{"formula": "monoclinic HfO2", "sg": "P21/c", "case": "S on O's site next to Sc on Hf's site, charge 0, spin 1/2, on the O site with 3 Hf at a mean 2.08 Å, about C1 symmetry, nucleus: Hf with 6 O at 2.04 to 2.21 Å and 1 S at 2.85 Å, 2.85 Å from the atom with the most spin", "xc": "PBEsol on HSE06 geometries", "remark": "this charge is never the stable one", "integrated spin magnetization in the atom's Voronoi volume [electrons]": 0.027}
{"formula": "zinc-blende indium monophosphide", "sg": "F-43m, no. 216", "case": "O_P–O_P pair, charge +1, spin 1/2, about Cs symmetry, nucleus: P with 4 In at 2.56 to 2.57 Å, 6.65 Å from the atom with the most spin, mean of 2 alike", "xc": "r²SCAN on HSE06 geometries", "remark": "this charge is never the stable one", "integrated spin magnetization in the atom's Voronoi volume [electrons]": 0.012}
{"formula": "α-aluminum(III) oxide", "case": "Hf_Al–N_O pair, charge +1, spin 1/2, about C1 symmetry, nucleus: Al with 5 O at 1.81 to 2.04 Å and 1 N at 1.93 Å, 1.93 Å from the atom with the most spin", "xc": "PBEsol on HSE06 geometries", "integrated spin magnetization in the atom's Voronoi volume [electrons]": 0.000}
{"formula": "cubic diindium trioxide", "case": "N_O–Zn_In pair, charge +3, spin 1/2, on the In site with 6 O at a mean 2.19 Å, about C1 symmetry, nucleus: In with 5 O at 2.07 to 2.17 Å, 3.69 Å from the atom with the most spin", "xc": "HSE06", "integrated spin magnetization in the atom's Voronoi volume [electrons]": 0.001}
{"formula": "m-zirconium(IV) oxide", "case": "Nb_Zr–Si_Zr pair, charge -1, spin 1, about C1 symmetry, nucleus: Zr with 7 O at 2.07 to 2.26 Å, 3.45 Å from the atom with the most spin", "xc": "PBEsol on HSE06 geometries", "integrated spin magnetization in the atom's Voronoi volume [electrons]": 0.016}
{"formula": "diamond cubic Si", "sg": "Fd-3m", "case": "Au on Si's site next to interstitial Na, charge +1, spin 1/2, about Cs symmetry, nucleus: Au with 4 Si at 2.42 to 2.49 Å and 1 Na at 2.68 Å, part of the defect, 2.42 Å from the atom with the most spin", "xc": "PBEsol on HSE06 geometries", "remark": "the ground state is unsure", "integrated spin magnetization in the atom's Voronoi volume [electrons]": 0.124}
{"formula": "anatase titanium(IV) oxide", "case": "point defect Ni_Ti, charge +2, spin 1, about C2 symmetry, nucleus: Ti with 6 O at 1.81 to 2.16 Å, 2.16 Å from the atom with the most spin, mean of 2 alike", "xc": "r²SCAN on HSE06 geometries", "remark": "a lower, rearranged state exists", "integrated spin magnetization in the atom's Voronoi volume [electrons]": -0.016}
{"formula": "diamond (carbon)", "case": "B_C–Sn_C pair, charge 0, spin 1/2, about C3v symmetry, nucleus: C with 4 C at 1.52 to 1.55 Å, 2.21 Å from the atom with the most spin, mean of 3 alike", "xc": "r²SCAN on HSE06 geometries", "integrated spin magnetization in the atom's Voronoi volume [electrons]": 0.043}
{"formula": "BN", "sg": "F-43m", "case": "O on N's site next to Si on B's site, charge +1, spin 1/2, about Cs symmetry, nucleus: Si with 1 O at 1.66 Å and 3 N at 1.69 to 1.75 Å, part of the defect, 2.54 Å from the atom with the most spin", "xc": "PBEsol on HSE06 geometries", "remark": "this charge is never the stable one", "integrated spin magnetization in the atom's Voronoi volume [electrons]": 0.149}
{"formula": "wurtzite AlN", "sg": "P63mc", "case": "Sc on Al's site next to Si on Al's site, charge 0, spin 1/2, about C1 symmetry, nucleus: Al with 4 N at 1.87 to 1.90 Å, 5.32 Å from the atom with the most spin", "xc": "r²SCAN on HSE06 geometries", "integrated spin magnetization in the atom's Voronoi volume [electrons]": 0.010}
{"formula": "wurtzite gallium mononitride", "case": "Sc_Ga–V_N pair, charge +2, spin 1/2, about Cs symmetry, nucleus: Sc with 3 N at 2.02 to 2.05 Å, part of the defect and with the most spin", "xc": "DD-PBE0 on HSE06 geometries", "integrated spin magnetization in the atom's Voronoi volume [electrons]": 0.202}
{"formula": "HfZrO4", "sg": "Pc", "case": "C on O's site next to Y on Zr's site, polar orthorhombic phase, Hf and Zr in alternate (001) planes, charge +2, spin 1/2, on the O site with 2 Hf and 2 Zr at a mean 2.19 Å, about C1 symmetry, nucleus: Y with 7 O at 2.11 to 2.82 Å, part of the defect, 3.3 Å from the atom with the most spin", "xc": "HSE06", "integrated spin magnetization in the atom's Voronoi volume [electrons]": -0.002, "d-orbital spin population in the atom's PAW sphere [electrons]": -0.001}